First-principles data

Within RPBE ΔSCF on r2SCAN+rVV10 geometries, an O atom (bonded to Re; one of 3 alike) of gaseous methyltrioxorhenium (ReO3Me) (isolated molecule) (remark: its lab check passed, but lacked some of these elements) is found to have an O 1s XPS binding energy on the vacuum scale with single-line experimental calibration of 538.12 eV and an O 1s binding energy shift relative to O bonded to 2 H in gas-phase H₂O of -1.78 eV.
Within HSE06, K migration by the interstitial mechanism in HfZrO4 [Pc] (an ordered alloy, path: the lowest for long-range travel along one line, charge +1) (remark: not checked against measurements) is found to have an activation energy for migration of 1.67 eV.
adsorbed HF on a bare monoclinic ZrO₂ (1̄11) surface (non-dissociative adsorption, θ = 0.75 nm⁻²) was studied in HSE06-D3//r2SCAN+rVV10 (remark: not checked against measurements; at best metastable, as a reacted form is lower in r2SCAN+rVV10), where its adsorption energy (negative if bound) equals -0.33 eV.
the dissociation of adsorbed CH₂OH into adsorbed CH₂ and OH on the Si-terminated C54 TiSi₂(111) surface was studied in harmonic transition-state theory on r2SCAN+rVV10//rev-vdW-DF2 (remark: the same calculation in rev-vdW-DF2 missed its lab check on barriers), where its log10 k_fwd (s⁻¹) at 200 °C equals 5.4, its log10 k_fwd (s⁻¹) at 300 °C equals 6.7, its log10 k_fwd (s⁻¹) at 400 °C equals 7.7 and its log10 of the reverse rate coefficient in s⁻¹ per surface site at 300 °C, for unit coverages of the reacting species equals -3.7.